Computed values

Crystal, Symmetry, Case, Functional, Result
Hg3Zn, Pm-3m, -, PBEsol, DOS within ~0.2 eV of EF 0.329 states/eV per atom; Fermi-surface average of vF 12.46 10⁵ m/s
beta-LiAl, Fd-3m, +1.5% biaxial strain in the (001) plane, r2SCAN, DOS within ~0.2 eV of EF 0.136 states/eV per atom; energy relative to the unstrained structure 1.459 meV per atom; avg. in-plane stress (+ = tension) 1.084 GPa